First-principles data

monoclinic zirconium(IV) oxide (space group No. 14), Cd_Zr center, charge -1, spin 1/2, about C1 symmetry, nucleus: Zr with 7 O at 2.10 to 2.17 Å, 2.1 Å from the atom with the most spin by PBEsol on HSE06 geometries (remark: this charge is never the stable one; the isotropic part lacks core polarization) → axial ⁹¹Zr hyperfine coupling b (A∥ = a + 2b) -0.24 MHz
HfZrO4 (space group Pc), W on Hf's site next to interstitial H, polar orthorhombic phase, Hf and Zr in alternate (001) planes, charge 0, spin 1/2, about C1 symmetry, nucleus: Zr with 7 O at 2.04 to 2.26 Å, 3.49 Å from the atom with the most spin by r²SCAN on HSE06 geometries (remark: hardly checked against measurements for such a metal; the isotropic part lacks core polarization; in a test radical the isotropic part was over 25% off the all-electron value) → axial ⁹¹Zr hyperfine coupling b (A∥ = a + 2b) 0.38 MHz